Simulation summary

Formula & Symmetry & Case & Method & Electron affinity [eV] \\
\hline
monoclinic Ag$_2$F$_8$GeSr(001) & P2/m, No. 10 & outermost layer 3 F, subsurface SrGe, from the bulk band edges & hybrid DFT (HSE06) & 3.80 \\
rhombohedral gallium sulfide GaS(0001) & R$\bar{3}$m, No. 166 & outermost layer S, subsurface Ga, from the bulk band edges & r2SCAN+rVV10 & 3.81 \\
zinc blende Ge$_{0.5}$Si$_{0.5}$(111) & - & outermost layer Si, subsurface Ge, from the bulk band edges & hybrid DFT (HSE06) & 4.10 \\
orthorhombic In$_2$O$_{12}$W$_3$(010) & - & outermost layer 4 O, subsurface W and 2 W, from the bulk band edges & DFT (r2SCAN) & 5.26 \\